crystal	space group	measured	functional	modulus of elasticity in shear [GPa]	E [GPa]
AlCa3Sb3	Pnma, No. 62	shear modulus 24.6 GPa (speed of sound)	DFT (r2SCAN)	27	65